Calculated properties

1. C2F6S (P21/m): DD-RSH-CAM computed bandgap energy 9.36 eV